DFT results

Task: estimate the HSE06-D3(BJ)//r2SCAN+rVV10 with a CCSD(T) cluster correction result for the etch step (*Si)(*SiH)2SiCl + H2O(g) → (*Si)(*SiH)SiCl(OH) + *SiH2 (H2O breaking the Si-Si chain bond) on Si(110) surface with each topmost Si atom bonded to one H atom (cell area 1.25 nm²) (remark: not checked against measurements).
Answer: adsorption energy before reaction (negative if bound) -0.15 eV and reaction energy (from the separated reactants to the product) 0.59 eV

Q: What does r2SCAN+rVV10 give for the reaction O-SiH(NMe2)2* + NH2 → O-Si(NMe2)2* + NH3 (hydrogen abstraction by a radical; following O-H* + SiH(NMe2)3 → O-SiH(NMe2)2* + HNMe2; the grafted Si is bonded to one O of the surface) on α-cristobalite SiO2(101) with 4.9 single silanols per nm² (1.63 nm² cell) (remark: not checked against measurements; no other adsorption site was searched)?
A: The adsorption energy before reaction (negative if bound) is -0.35 eV.